Calculated properties

With DFT-r2SCAN, we obtain for L12 InZr3 a lattice constant a of 4.466 Å. In the lab, InZr3 (Pm-3m) shows a = 4.46 Å (L1_2).